DFT results

Task: estimate the RPBE ΔSCF on r²SCAN+rVV10 geometries result for a surface Ru atom (bonded to 9 Ru, and to N of the adsorbate; 1.2 Å below the adsorbate-free surface's top heavy atom) beside intact adsorbed NH3 on 0.25 ML O(hcp)/Ru(0001)-(2×2) (surface coverage 0.99 nm⁻²).
Answer: Ru 3d5/2 XPS peak position on a Fermi-referenced binding-energy scale calibrated with one measured line 279.75 eV and Ru 3d5/2 binding energy shift relative to the substrate peak -0.25 eV